compound  space group  functional  calculated E<sub>gap</sub> [eV]
Ba<sub>3</sub>Sb<sub>2</sub>O  No. 55  HSE06 hybrid DFT  0.95